r²SCAN+rVV10 gives the etch step *ZrF4 + HF(g) → *ZrF4-F + H (on 1 O) (HF splitting its H-F bond) on fluorinated monoclinic ZrO2(-111), with 18.0 F per nm² (at a site with one Zr that starts bonded to O at 1.97, O at 1.99, O at 2.24, F at 2.02, F at 2.07, F at 2.16 and F at 2.36 Å, 1.33 nm² cell) (remark: the surface is metastable, as it has a lower form; charges from the smooth valence density) a Bader charge of the reacting Zr atom at the transition state of 2.80 e, a Bader charge of the reacting O atom at the transition state of -1.36 e, a Bader charge of the reacting F atom at the transition state of -0.69 e and a Bader charge of the reacting H atom at the transition state of 0.70 e.